Calculated properties

formula	symmetry	theory	result	measured
CaSnSiO5	C2/c	HSE06	calculated E_gap 5.3 eV	-
Bi1 K1 O5 Pb3	#129	HSE06	calculated E_gap 1.5 eV	-
K4 O12 Te3 Zn1	#166	r2SCAN	mean atomic volume 14 Å^3/atom	-
F3 Fe1	#63	r2SCAN+U	E_form -2.5 eV atom⁻¹	F3 Fe1 (D0_12, R-3c): formation enthalpy = -1041.8 kJ/mol (298 K)
perovskite KZnF3	#221	r2SCAN	E_form -2.8 eV atom⁻¹	-
stannite-type Cu2CdSnTe4	-	r2SCAN	shear modulus μ 21 GPa; elastic modulus 54 GPa	-
Na2Fe3O6	P-1	r2SCAN+U+rVV10	E_form -1.7 eV atom⁻¹	-
n = 3 Ruddlesden–Popper Sr4Ti3O10	-	r2SCAN+rVV10	total magnetic moment per atom 0.0 μ_B/atom	-